DFT results

Calculations on LiAl5S8 (space group F-43m) with HSE06, without spin-orbit coupling yield a calculated cell absorber E<sub>g</sub> of 3.15 eV.
Calculations on Ga2GeSe (space group I-42d) with HSE06, with r2SCAN's spin-orbit correction yield a calculated cell absorber E<sub>g</sub> of 1.19 eV.
With HSE06, with r2SCAN's spin-orbit correction and a shift set by hand, we obtain for Cu1 La3 Se7 Sn1 (space group P6_3) (light: 520, lifetime: 1, gap: HSE06, bands: semilocal, shift: -0.53) (remark: with an input set by hand) a calculated cell absorber E<sub>g</sub> of 1.65 eV.
With HSE06, with r2SCAN's spin-orbit correction, we obtain for LiMoS<sub>2</sub> (space group P-1, triclinic) a calculated cell absorber E<sub>g</sub> of 1.60 eV.